Simulation summary

Crystal, System, Functional, Remark, "Reaction energy E_r for occupying the vacant O site from ½Cl₂ (charge state going from 0 to +1, electron chemical potential at the CBM, negative if downhill) [eV]"
Cl_O in a-InGaZnO₄ (cooling rate 3 K/ps), "originally fourfold-coordinated O site, 2.02 Å to Zn, 2.07 Å to In, 2.10 Å to Zn, 2.12 Å to In", HSE06 (relaxed in HSE06), a learned potential made the glass; not checked against measurements; one site in one model; includes a lasting rearrangement of the glass, -1.32